Simulation summary

compound  space group  functional  remark  bulk over shear modulus  longitudinal sound speed [km/s]  transverse sound speed [km/s]  mean sound speed [km/s]  Debye temperature [K]  minimum lattice thermal conductivity [W/(m K)]
Pd4Pt2Sn  C2/m  r2SCAN meta-GGA  metallic, and in good metals electrons carry most of the heat  3.73  4.36  1.94  2.18  260  0.73
BaAsS<sub>2</sub>  P2<sub>1</sub>/c  r2SCAN+rVV10  -  2.18  3.63  1.93  2.16  213  0.46
BaIrGa  P4/nmm  r2SCAN+rVV10  metallic, and in good metals electrons carry most of the heat  1.58  2.73  1.60  1.78  178  0.38
Ni<sub>2</sub>Ta<sub>9</sub>S<sub>6</sub>  P-62m  r2SCAN meta-GGA  metallic, and in good metals electrons carry most of the heat  2.12  4.64  2.49  2.78  318  0.79